{"compound": "clean Co(0001)", "system": "surface Co atom (bonded to 9 Co, and to 2 F of the adsorbate; 0.1 Å above the adsorbate-free surface's top heavy atom) beside the adsorbed product of the step WF5* → WF4* + F* (earlier: WF6 dissociates at its bond to F), surface coverage 1.19 nm⁻²", "method": "r²SCAN+rVV10", "remark": "the product may have lower forms", "smallest bonded Co–Co distance [Å]": 2.44, "maximum Co–Co bond length [Å]": 2.59, "Co–F bond length to the adsorbate [Å]": 2.04}